Task: estimate the r2SCAN result for Ta₂Nb₄C₃ (C2/m).
Answer: average of the 3 shortest interatomic distances from the Ta site 2.189 Å